Computed values

Compound; Symmetry; Case; Theory; Remark; Result; experimental value
zinc-blende aluminum arsenide; -; neutral arsenic interstitial (As_i), 54-atom host supercell, As-rich regime; PBE+D3; doubtful: it includes the strain energy of another functional's geometry; formation energy 3.16 eV; -
Ta2NbSi6 (001) surface; C222; 6.6 Å thick; DFT-PBE; -; work function 4.22 eV; -
PdNiSi2; P2_1/m; -; DFT-PBE; -; "density of states within about 0.2 eV of the Fermi level 0.327 states/eV per atom; shear modulus (Hill average) 65.97 GPa; Young's modulus (Hill average) 173.8 GPa"; -
antifluorite potassium hexachloroplatinate (111) surface; Fm-3m; 5.8 Å thick; HSE06@PBE; -; theoretical band gap 3.55 eV; -
BiBr3; P-31m; sheet, 1 layer; rSCAN; -; electron affinity 4.21 eV; -
tausonite (strontium titanate); -; nitrogen substitutional on oxygen (NO), 16.7% N substitution; PBE+U; -; "net spin moment of the cell 0.996 μB; largest spin moment on one atom 0.348 μB"; -
Zn2Al3 (010) surface; Immm; 14.2 Å thick; PBE+D3; -; surface energy 1.22 J/m2; -
ordered CsPbI1.5Cl0.5Br; Fmmm; -; DFT-PBEsol; -; theoretical band gap 1.25 eV; -
tetragonal magnesium fluoride (001) surface; -; 4.5 Å thick; DFT-r2SCAN; -; surface energy 1.28 J/m2; -
MnPd2; Pnma; neutral palladium vacancy (VPd) (site 2 of 2), 24-atom host supercell, Mn-rich regime; DFT-PBEsol; -; formation energy 1.54 eV; -
titanium (11-20) surface; P6/mmm; 11.3 Å thick; DFT-PBE; -; density of states within about 0.2 eV of the Fermi level 1.421 states/eV per atom; -
In3P2As (11-20) surface; P3m1; 8.4 Å thick; DFT-PBEsol; -; electron affinity 4.00 eV; -
Sc2Al; P6_3/mmc; -; DFT-r2SCAN; -; density of states within about 0.2 eV of the Fermi level 1.124 states/eV per atom; -
RbNaS3; Cmc21; -; revTPSS; -; formation energy -0.79 eV/atom; -
ZnWO4; P2/c; (001) surface, 10.0 Å film; vdW-DF; -; surface energy 0.93 J/m2; -
Pb2SnSe3; Immm; (100) surface, 4.3 Å film; r2SCAN+rVV10; -; ionization potential 4.92 eV; -
ordered ZnS0.5Se0.5; Cm; neutral zinc vacancy (VZn) (site 1 of 6), supercell size: 36 atoms; WC; -; "net spin moment of the cell 0.000 μB; largest spin moment on one atom 0.000 μB"; -
MoMn (010) surface; Cmmm; 4.2 Å thick; WC; doubtful: it includes the strain energy of another functional's geometry; surface energy 3.06 J/m2; -
GaAlN2; P3m1; Pb substituting for Ga, 1 in 9; DFT-PBEsol; -; "net spin moment of the cell 0.926 μB; largest spin moment on one atom 0.129 μB"; -
PdNiGe2; Pmn2_1; -; PET-OMat-S (machine-learned potential); -; bulk modulus 122 GPa; -
ScB2N3; C2/m; -; DFT (LDA); doubtful: it includes the strain energy of another functional's geometry; formation energy -1.65 eV/atom; -
Au2Ag (010) surface; Immm; 8.2 Å thick; DFT (LDA); -; density of states within about 0.2 eV of the Fermi level 0.330 states/eV per atom; -
Pt3Se5S; R3; 2D form, number of layers: 3; PBE+D3(BJ); doubtful; work function 4.92 eV; -
chalcopyrite CdGeAs2; I-42d; -; DFT-r2SCAN; -; volume 25.2 Å³/atom; -
Ir4ZnAlB4 (110) surface; C2/m; 11.3 Å thick; DFT-PBEsol; -; work function 4.95 eV; -
HfVSe4 (001) surface; P2_1/c; 11.9 Å thick; DFT-PBEsol; -; surface energy 0.66 J/m2; -
Ca2Br3Cl; Pm; -; DFT-PBEsol; -; volume 30.8 Å³/atom; -
ZrTiN; Cmmm; -; DFT (LDA); doubtful: it includes the strain energy of another functional's geometry; formation energy -1.59 eV/atom; -
alpha-cristobalite SiO2; P41212; neutral Si vacancy, 24-atom cell; DFT-r2SCAN; -; "theoretical widest gap near the Fermi level 3.951 eV; theoretical gap between filled and empty levels 0.897 eV"; undoped SiO2 (amorphous, fused silica): band gap 9.0 eV (298 K)
ordered Sc0.5Al0.5N (110) surface; P4/mmm; 15.0 Å thick; DFT-HSE06; -; theoretical band gap 2.27 eV; -
Ga2AlAs2Sb (010) surface; Cm; 6.3 Å thick; DFT-PBE; -; ionization potential 4.97 eV; -
Sr2TiSnO6 (100) surface; P4/mbm; 5.7 Å thick; DFT-r2SCAN; -; surface energy 1.10 J/m2; -